Calculated properties

r2SCAN+rVV10 predicts that Y4TiSb5 (P-3m1) (remark: the magnetic order is undecided) has a net magnetic moment of 0.00 μB per atom.
r2SCAN+rVV10 predicts that CsBiSe2 (R-3m, No. 166) has a net magnetic moment of 0.00 μB per atom.
r2SCAN+U gives FeOsO4 (Pnc2, No. 30) a net magnetic moment of 0.00 μB per atom.
SCAN gives Zn4AsTeSeI (I-4, No. 82) a net magnetic moment of 0.00 μB per atom.
r2SCAN+rVV10 gives rock-salt manganese(II) selenide a net magnetic moment of 0.00 μB per atom.
r²SCAN gives FeGa2Al (Pmn21) a net magnetic moment of 0.00 μB per atom.
r²SCAN gives Hf2TaWTc3Zn (P4mm) a net magnetic moment of 0.00 μB per atom.
r2SCAN+rVV10 gives SbI2Cl (P21) a net magnetic moment of 0.00 μB per atom.